Selenium incorporated on the oxygen sublattice in monoclinic HfO₂ (P2₁/c) (O site, CN = 4 (Hf), d_avg = 2.20 Å, M = 0 μB (q = +4), 1 μB (q = +3), metastable at q = +3) was studied in DD-r²SCAN (remark: it has rearranged away from the named sites; one charge is never the lowest (negative U); an unsure charge correction; the host also self-traps holes; such values missed their lab check), where its vertical emission energy if radiative (hole capture at charge +3) equals 0.76 eV and its vertical photoionization energy (hole release from charge +4) equals 5.08 eV.